Calculated properties

We ran r²SCAN ΔSCF on r²SCAN+rVV10 geometries on a surface Ru atom (bonded to 6 Al and 4 Ru, and to C and O of the adsorbate; level with the adsorbate-free surface's top heavy atom) beside intact adsorbed acetone on clean RuAl(110) surface (1.00 nm⁻² coverage) (remark: its lab check passed, but had no case like this) and found that its binding energy offset of the ruthenium 3d5/2 photoemission peak from the substrate's own peak is 0.50 eV, its initial-state contribution to the Ru 3d5/2 core-level shift relative to the substrate peak is 0.47 eV and its Ru 3d5/2 core-level shift from the substrate line (final-state part only) is 0.03 eV.

We ran r²SCAN ΔSCF on r²SCAN+rVV10 geometries on a Ru atom (bonded to 7 C) of intact adsorbed tricarbonyl(2,3-dimethylbutadiene)ruthenium on Mo(110), with half a layer of O in threefold hollows (2×1) (coverage 0.89 per nm²) (remark: not checked against measurements; at best metastable, as a reacted form is lower; less sure for a transition metal in a compound) and found that its core-level Ru 3d5/2 binding-energy shift (relative to Ru bonded to 7 C in gaseous Ru(dmbd)(CO)3, after adding the adsorbate-free surface's work function) is -1.63 eV, its initial-state part of the Ru 3d5/2 shift (relative to Ru bonded to 7 C in gaseous Ru(dmbd)(CO)3, after adding the adsorbate-free surface's work function) is 0.84 eV and its final-state (screening) part of the Ru 3d5/2 shift (relative to Ru bonded to 7 C in gaseous Ru(dmbd)(CO)3, after adding the adsorbate-free surface's work function) is -2.47 eV.

When a Ru atom (bonded to 10 C) of intact adsorbed Ru(EtCp)2 on bare m-ZrO2(-111) surface (0.75 nm⁻² coverage) is calculated with HSE06 ΔSCF on r²SCAN+rVV10 geometries (remark: not checked against measurements; less sure for a transition metal in a compound), the core-level Ru 3d5/2 binding-energy shift (relative to Ru bonded to 10 C in gaseous Ru(EtCp)2) is 0.11 eV.

When a Ru atom (in C14H17Ru; bonded to 10 C) of the adsorbed product of the step Ru(EtCp)2 → C14H17Ru* + H* (Ru(EtCp)2 dissociates at a C-H bond of an ethyl's CH3) on bare Ir(111) (coverage 0.98 per nm²) is calculated with PBEsol ΔSCF on r²SCAN+rVV10 geometries (remark: not checked against measurements; the product may have lower forms; a charge-transfer final state, so the main line may lie higher; less sure for a transition metal in a compound), the core-level Ru 3d5/2 binding-energy shift (relative to Ru bonded to 10 C in gaseous Ru(EtCp)2, after adding the adsorbate-free surface's work function) is 0.27 eV.

We ran r²SCAN ΔSCF on r²SCAN+rVV10 geometries on a Ru atom (in C8H10O2Ru; bonded to 6 C, and to O of the surface) of the adsorbed product of the step Ru(dmbd)(CO)3 → Ru(dmbd)(CO)2* + CO (dmbd = 2,3-dimethylbutadiene) on hydroxylated α-Al2O3(0001), with 15.3 bridging OH per nm² (coverage 0.73 per nm²) (remark: not checked against measurements; the product may have lower forms; less sure for a transition metal in a compound) and found that its core-level Ru 3d5/2 binding-energy shift (relative to Ru bonded to 7 C in gaseous Ru(dmbd)(CO)3) is -1.58 eV, its initial-state part of the Ru 3d5/2 shift (relative to Ru bonded to 7 C in gaseous Ru(dmbd)(CO)3) is -0.87 eV and its final-state (screening) part of the Ru 3d5/2 shift (relative to Ru bonded to 7 C in gaseous Ru(dmbd)(CO)3) is -0.71 eV.